| compound | case | theory | remark | infrared intensity per cell, sum of the two in-plane polarizations [km/mol] |
|---|---|---|---|---|
| α-cristobalite SiO2(101) surface with 4.9 single silanol groups per nm² | band of the umbrella of CH3 bonded to C (mixed with the wag of CH2 bonded to C and N; 3 modes per cell) at the reacting site after the step O-SiMe3* + SiH2(NEt2)2 → O-SiH2(NEt2)* + SiMe3(NEt2) (earlier: SiMe3(NMe2) binds at O-H and loses NMe2 as HNMe2), supercell cross-section 1.6 nm² | PBEsol | not checked against measurements; the product may have lower forms; rough, from few k-points | 28 |